{"compound": "Sc2HfO4", "space_group": "Cmmm", "method": "r2SCAN", "mean atomic volume [Å3/atom]": 12.4}
{"compound": "Li2RbCsI4", "space_group": "Imm2, #44", "system": "+2% (100) biaxial strain", "method": "PBEsol", "direction-averaged optical dielectric constant": 3.160, "isotropically averaged refractive index n(λ → ∞)": 1.778}
{"compound": "WAs2", "space_group": "C2/m, #12", "system": "-1% (001) biaxial strain", "method": "CHGNet 0.3.0 (machine-learned potential)", "lowest ω_opt(Γ) (< 0 if imaginary) [cm⁻¹]": 60.56}
{"compound": "Sn2Ru2LaCa", "space_group": "P4mm, #99", "method": "HSE06", "density of states N(E) averaged over approximately EF ± 0.2 eV [states/eV per atom]": 0.441}
{"compound": "Al4RuY5", "space_group": "P4/mmm, #123", "method": "HSE06", "density of states N(E) averaged over approximately EF ± 0.2 eV [states/eV per atom]": 0.263}
{"compound": "AlInBaGe2", "space_group": "P3m1, #156", "method": "r2SCAN", "mean atomic volume [Å3/atom]": 26.8}
{"compound": "Ba2AsCl", "space_group": "R-3m, #166", "system": "constrained to the Ba2PCl lattice", "method": "LDA", "remark": "doubtful", "direction-averaged optical dielectric constant": 7.513, "isotropically averaged refractive index n(λ → ∞)": 2.741}
{"compound": "Mg2HgZn2Se5", "space_group": "I-4m2", "system": "at 2 GPa", "method": "r²SCAN+D4+SOC", "mean atomic volume [Å3/atom]": 24.3}